Crystal & Symmetry & Case & Theory & Calculated direct band gap [eV] & measured \\
\hline
wurtzite indium antimonide & P6$_3$mc, No. 186 & (0001)-plane biaxial strain: -4.5%, cell clamped out of plane & B3PW91 & 0.849 & unstrained InSb (zincblende, F-43m): band gap 0.18 eV (298 K) \\